Crystal  Space group  System  Functional  Remark  WF [eV]
V$_{5}$MnRu$_{6}$  Cmmm  (010) surface, thickness t = 6.3 Å  PBEsol  not the ground state  4.9
Mo$_{6}$Ni$_{7}$  R-3m  (10-11) surface, thickness t = 12.1 Å  r2SCAN+rVV10  -  4.5
LaRh$_{4}$Sn$_{6}$  I-42m  (001) surface, thickness t = 9.6 Å  r2SCAN  -  4.6
BaNi2Ga2  I4/mmm  (100) surface, 8.3 Å film  HSEsol  -  3.3
NbW$_{3}$Mo  Fmm2  (010) surface, thickness t = 6.7 Å  HSE06  -  4.9
Pt6Pd5Ga  Immm  (001) surface, 11.7 Å film  r2SCAN  -  5.3
ZrNbMn4  P-3m1  (10-10) surface, 4.2 Å film  r2SCAN+rVV10  -  3.7
NbW$_{2}$AlN$_{4}$  P3m1  (11-20) surface, thickness t = 7.5 Å  r2SCAN+SOC  -  3.6
HfCoAl  P-62m  (10-10) surface, 11.8 Å film  SCAN+rVV10  -  4.2
La$_{2}$Pt$_{3}$NiIn$_{2}$  P3m1  (11-20) surface, thickness t = 9.1 Å  PBEsol  -  3.6
Ti$_{5}$Mn$_{4}$Co  P4/mmm  (110) surface, thickness t = 8.3 Å  r2SCAN  doubtful  4.4
V$_{11}$Cr  Cmmm  (010) surface, thickness t = 12.5 Å  PBEsol  -  4.9
Sr2Pd  I4/mcm  (101) surface, 5.1 Å film  TASK  -  2.0
L12 Pd$_{3}$Ag  -  (311) surface, thickness t = 10.6 Å  PBEsol  -  4.9
IrSnSe$_{4}$  C2/m  2D sheet, 4L  rVV10  -  5.8
U2W  I4/mmm  (100) surface, 5.1 Å film  HSE12s  -  3.2
ordered Sr$_{0.5}$Ca$_{2.5}$Mg$_{2}$  P4/mmm  (110) surface, thickness t = 11.1 Å  HSE06  -  3.0
Ba3Pd7In2  C2/m  (100) surface, 14.0 Å film  PBEsol  -  3.4
BaRhGe$_{3}$  I4mm  (100) surface, thickness t = 6.8 Å  r2SCAN+D3(BJ)-ATM  -  3.5
CoPt$_{5}$Ni$_{4}$  P4/mmm  (110) surface, thickness t = 7.6 Å  HSE06  doubtful  4.8
Au4Ag5In  -  (100) film, about 7 Å thick (on the ordered crystal's own axes), with Cu for the outermost Ag  PBEsol  -  4.6
WPtNi$_{2}$  I-4m2  (100) surface, thickness t = 7.3 Å  LDA  -  5.4
Mg2Rh  Cmcm  (001) surface, 13.4 Å film  HSE06  -  3.5
ordered Sn$_{0.5}$Ge$_{0.5}$Se$_{2}$  -  Bi-on-Sn substitution (Bi$_{Sn}$) in a sheet, 1 out of 4  HSE06  -  6.2
Y$_{5}$Sc$_{4}$In$_{4}$  I4/m  (101) surface, thickness t = 13.2 Å  LDA  -  3.4
ScInAl  -  (11-20)-oriented film, with a thickness of about 14 Å  optB88-vdW  -  4.4
Hf$_{4}$RuRh$_{3}$  I4/mmm  (100) surface, thickness t = 11.3 Å  LDA  -  4.0
WMo2CrN4  P-6m2  (11-20) surface, 5.6 Å film  PBEsol  -  4.4
Y6GaAs2  -  (10-10) film, about 14 Å thick (on the ordered crystal's own axes)  HSE06  -  2.9
TiRu$_{3}$RhAl$_{3}$  P4mm  (110) surface, thickness t = 4.2 Å  HSE06  -  4.7
ScZrRuIn  P4mm  (110) surface, thickness t = 11.4 Å  r2SCAN+SOC  -  4.2
RhZn$_{2}$Ga  P2$_{1}$/m  (010) surface, thickness t = 4.1 Å  TM  -  4.3